Computed values

We ran DFT (r2SCAN) on RhSCl [P63mc] and found that its E$_{form}$ is -0.8 eV per atom.

When KBe$_{2}$BO$_{3}$F$_{2}$ [R$\bar{3}$c] is calculated with r2SCAN+rVV10, the E$_{form}$ is -3.1 eV per atom.

When NaSnF$_{3}$ (sodium tin fluoride) [P6$_{3}$mc] is calculated with DFT-PBEsol, the E$_{form}$ is -2.4 eV per atom.

We ran DFT (r2SCAN) on TlSc$_{2}$Ga$_{3}$O$_{9}$ (thallium scandium gallium oxide) [P6$_{3}$cm] and found that its E$_{form}$ is -2.4 eV per atom.

We ran DFT (r2SCAN) on BaAlSi [P63/mmc] and found that its E$_{form}$ is -0.5 eV per atom.

We ran DFT (r2SCAN) on LuYAu2 [Fm-3m] and found that its E$_{form}$ is -0.9 eV per atom.

We ran r2SCAN+D4 on Cu$_{3}$I$_{2}$Cl [Imm2] and found that its E$_{form}$ is -0.3 eV per atom.

We ran DFT (r2SCAN) on the Ca-Bi compound CaBi [P4/mmm] and found that its E$_{form}$ is -0.8 eV per atom.

When Li$_{5}$Pt$_{3}$Sb$_{4}$ (lithium platinum antimonide) [P$\bar{4}$3m] is calculated with DFT (r2SCAN), the E$_{form}$ is -0.6 eV per atom.

When ZrPO$_{3}$N [Ima2] is calculated with r2SCAN+D4, the E$_{form}$ is -2.6 eV per atom.

When AgLi$_{2}$Br$_{2}$Cl [P$\bar{3}$m1] is calculated with DFT (r2SCAN), the E$_{form}$ is -1.4 eV per atom.

When RbSb3Te5 [Pnma] is calculated with r2SCAN+rVV10, the E$_{form}$ is -0.3 eV per atom.

We ran DFT (r2SCAN) on ordered LiMg$_{0.5}$Cd$_{0.5}$ [Fm$\bar{3}$m] and found that its E$_{form}$ is -0.2 eV per atom.

When Li2HfO3 [C2/m] is calculated with r2SCAN+rVV10, the E$_{form}$ is -3.0 eV per atom. Experiment gives Li2HfO3 (monoclinic, C2/c) a formation enthalpy of -1774 kJ/mol, or -3.0644 eV/atom (298 K).

When BaPbO$_{2}$ (barium lead oxide) [Fdd2] is calculated with DFT (r2SCAN), the E$_{form}$ is -2.0 eV per atom.

When ZnInGaSe4 [R3m] is calculated with DFT (r2SCAN), the E$_{form}$ is -0.7 eV per atom.

When LiGdCl$_{4}$ (lithium gadolinium chloride) [I4$_{1}$/a] is calculated with r2SCAN+rVV10, the E$_{form}$ is -2.5 eV per atom.

When the Y-Zn compound YZn$_{12}$ [I4/mmm] is calculated with DFT (r2SCAN), the E$_{form}$ is -0.2 eV per atom.

We ran r2SCAN+rVV10 on CaNa$_{2}$SiS$_{4}$ [Pc] and found that its E$_{form}$ is -1.5 eV per atom.

We ran r2SCAN+rVV10 on SnSO$_{4}$ [C2/c] and found that its E$_{form}$ is -1.5 eV per atom. As measured, SnSO4 (Pnma) has a formation enthalpy of -887 kJ/mol (298.15 K).

We ran r2SCAN+rVV10 on Sr$_{4}$Al$_{6}$O$_{13}$ (strontium aluminum oxide) [I$\bar{4}$3m] and found that its E$_{form}$ is -3.3 eV per atom.

When Cd(OH)F [P212121] is calculated with DFT (r2SCAN), the E$_{form}$ is -1.7 eV per atom.

When Mg$_{2}$Cd$_{2}$Nb$_{2}$O$_{9}$ (magnesium cadmium niobium oxide) [P$\bar{3}$c1] is calculated with r2SCAN+rVV10, the E$_{form}$ is -2.5 eV per atom.

When Os$_{2}$Al$_{2}$Si (osmium aluminum silicide) [I4/mmm] is calculated with DFT (r2SCAN), the E$_{form}$ is -0.5 eV per atom.